- freestanding (110)-oriented tetragonal HfO2 (P42/nmc) thin film with a thickness of 6 cation layers, orientation given for a 3.6 × 3.6 × 5.2 Å bulk cell, each surface carrying 1 adsorbed NH3 per 26 Å²: r2SCAN+rVV10 (remark: not checked against measurements; it may have no barrier to the lower form; the bare film was held to its symmetry; sensitive to the arrangement of H; only metastable) change in ionization potential relative to the bare film (from the bulk VBM, averaged over both surfaces) -1.56 eV
- unsupported (011) nanosheet comprising 8 cationic layers of orthorhombic Pca21-ZrO2, 1 by 2 cell, polar axis c, positive face gains 1 F⁻ and negative face has as many O swapped out for F per 76 Å² cell: one-shot HSE06 on r2SCAN+rVV10 orbitals and geometries (remark: not checked against measurements; the bare film is only metastable; it may have no barrier to the lower form; only metastable) change in ionization potential relative to the bare film (from the bulk VBM, averaged over both surfaces) 1.12 eV